[PBE] β-Ag8SnSe6, +1.8% [010]/[001] shear strain: strain energy per atom = 0.181 meV/atom, τ_shear = 0.145 GPa
[PET-OMat-S (machine-learned potential)] trigonal titanium chromium aluminum carbide (Ti3Cr3Al2C4) (P3m1, No. 156): Voigt–Reuss–Hill shear modulus = 107.9 GPa, aggregate Young's modulus Y (VRH) = 265.9 GPa, stiffness matrix element C11 = 315.5 GPa, stiffness matrix element C12 = 90.89 GPa, stiffness matrix element C13 = 101.1 GPa, stiffness matrix element C33 = 275.4 GPa
[PBE] trigonal copper scandium gallium oxide (Cu2ScGaO4) (P-3m1, No. 164): theoretical band gap = 1.07 eV
[PET-MAD-S 1.6 (machine-learned potential)] Li2AuGa (F-43m) (remark: without LO-TO splitting): highest-frequency Γ mode without LO–TO splitting = 393 cm-1
[PBEsol] monoclinic strontium lanthanum palladium arsenide (SrLaPd4As4) (C2/m, No. 12): length of lattice vector a = 11.17 Å, lattice parameter b = 4.317 Å, c-axis lattice parameter = 8.638 Å, crystal density = 8.228 g/cm³, average nearest-neighbor distance ⟨dNN⟩ = 2.672 Å, β (conventional cell) = 112.8 deg
[PET-OMat-S (machine-learned potential)] trigonal ordered Ge0.625Sn0.375 (P3m1, No. 156), (11-20) in-plane biaxial strain of -1%: V/N = 28.1 Å^3/atom
[PBEsol] calcium zinc chloride (CaZnCl4), freestanding sheet: lowest q = 0 optical phonon frequency ν_opt (minus sign if imaginary) = 69.75 cm-1
[MACE-MPA-0 (machine-learned potential)] monoclinic sodium lead oxide (Na2PbO2) (C2/c, No. 15) (remark: without LO-TO splitting): highest-frequency Γ mode without LO–TO splitting = 491 cm-1